When BiGa₂S₄ [No. 126] is calculated with r2SCAN, the magnetization M is 0.0 μB/atom.
We ran r2SCAN on lithium metagermanate [No. 36] and found that its magnetization M is 0.0 μB/atom.
When KNd2S3 [P63/mmc] is calculated with r2SCAN (remark: 4f moments left out), the magnetization M is 0.0 μB/atom.
We ran r²SCAN+rVV10 on Y₃Bi₂Se [No. 12] and found that its magnetization M is 0.0 μB/atom.
When Ba₃ZnO₄ [No. 36] is calculated with r2SCAN, the magnetization M is 0.0 μB/atom.
When LuMn₆Ge₆ [No. 191] is calculated with r2SCAN, the magnetization M is 0.0 μB/atom.
We ran r2SCAN on LiY2Sn6 [Cmmm] and found that its magnetization M is 0.0 μB/atom.
When Co₃Te₈ [No. 148] is calculated with r2SCAN (remark: the magnetic order is undecided), the magnetization M is 0.1 μB/atom.
We ran r2SCAN on Nb₄FeSi [No. 124] and found that its magnetization M is 0.0 μB/atom.
We ran r2SCAN on BiIrS [No. 198] and found that its magnetization M is 0.0 μB/atom.
When LiBa₄Bi₃O₁₁ [No. 38] is calculated with r²SCAN+rVV10, the magnetization M is 0.0 μB/atom.
When Th₄SbTe₃ [No. 123] is calculated with r²SCAN+rVV10, the magnetization M is 0.0 μB/atom.
We ran r2SCAN on Tl₂ZnSnTe₄ [No. 121] and found that its magnetization M is 0.0 μB/atom.
We ran r2SCAN on HgCd₂S₃ [No. 9] and found that its magnetization M is 0.0 μB/atom.
When Cd5Te4Se [P3m1] is calculated with r²SCAN+rVV10, the magnetization M is 0.0 μB/atom.
We ran r2SCAN on BaLaCuO₂(BO₃) [No. 100] and found that its magnetization M is 0.0 μB/atom.
When NaCl-type sodium bromide is calculated with r²SCAN+rVV10, the magnetization M is 0.0 μB/atom.
We ran r2SCAN on KSrNb₂O₆ [No. 123] and found that its magnetization M is 0.0 μB/atom.
We ran r2SCAN on Zr2Te3 [R-3] and found that its magnetization M is 0.0 μB/atom.
When NbRhGe [No. 62] is calculated with r2SCAN, the magnetization M is 0.0 μB/atom.
When 1T-silicon disulfide is calculated with r2SCAN, the magnetization M is 0.0 μB/atom.
When Ca₃Bi₂Ge₃O₁₂ [No. 230] is calculated with r2SCAN, the magnetization M is 0.0 μB/atom.
When Pd₄GeSb [No. 62] is calculated with r2SCAN, the magnetization M is 0.0 μB/atom.
When Li₂Co(CO₃)₂ [No. 43] is calculated with r²SCAN+U, the magnetization M is 0.0 μB/atom.